r2SCAN and HSE06 gives Ca2CuO2Cl2 in I4/mmm, tetragonal a maximum polar LO phonon wavenumber of 684 cm⁻¹.
r2SCAN predicts that argyrodite Ag7PS6 has a maximum polar LO phonon wavenumber of 527 cm⁻¹.
r2SCAN predicts that Al4TiO8 in C2/m, monoclinic has a maximum polar LO phonon wavenumber of 928 cm⁻¹.
r2SCAN and r2SCAN+rVV10 gives ordered SnSe0.5S0.5 in Pmc21, orthorhombic a maximum polar LO phonon wavenumber of 279 cm⁻¹.